rhombohedral Sc2AsS (10-17) surface [R-3m]
functional: LDA
workfunction: 3.8 eV

orthorhombic La2Zn5Sn [Cmcm]
functional: r2SCAN
magnetization M: 0.0 μB/atom

MnGe [P213], (110) surface
functional: r2SCAN
adsorption energy of the undissociated H2O molecule with the r²SCAN meta-GGA: -0.39 eV

orthorhombic La3Pd4Zn4 [Immm]
functional: r2SCAN
magnetization M: 0.0 μB/atom